Computed values

BaSr2Ca3 (P4/mmm), neutral N interstitial, 24-atom cell by PBEsol+D3(BJ) -> density of states within about 0.4 eV of the Fermi energy 1.390 states/eV per atom
Y2IrRh3Ge4 (P-4m2) by HSE06 -> density of states within about 0.4 eV of the Fermi energy 0.312 states/eV per atom